formula  theory  remark  standard deviation across defect sites of the +1/-1 thermodynamic transition level (non-hydride configurations excluded at charge -1) [eV]
interstitial H in amorphous In-Ga-Sn-Zn oxide (In:Ga:Sn:Zn = 2:1:1:2)  HISS  a learned potential made the glass; not checked against measurements  0.18